Computed values

compound; symmetry; method; result
C8H8INO4S; P-1; r²SCAN+rVV10; "average QTAIM atomic volume of C 10.0 Å³; average QTAIM atomic volume of H 5.2 Å³; average QTAIM atomic volume of O 16.9 Å³; average QTAIM atomic volume of N 12.6 Å³; average QTAIM atomic volume of S 5.4 Å³; average QTAIM atomic volume of I 44.1 Å³"
Ni12GaSn3; P4/mmm; r²SCAN; "average QTAIM atomic volume of Ni 11.7 Å³; average QTAIM atomic volume of Ga 11.1 Å³; average QTAIM atomic volume of Sn 14.7 Å³"
Y3IrPt2Sn3; P-62m; r²SCAN; "average QTAIM atomic volume of Y 15.1 Å³; average QTAIM atomic volume of Ir 24.2 Å³; average QTAIM atomic volume of Pt 28.6 Å³; average QTAIM atomic volume of Sn 22.2 Å³"
MgPt9Zn2; P4/mmm; r²SCAN; "average QTAIM atomic volume of Mg 4.9 Å³; average QTAIM atomic volume of Pt 17.2 Å³; average QTAIM atomic volume of Zn 9.7 Å³"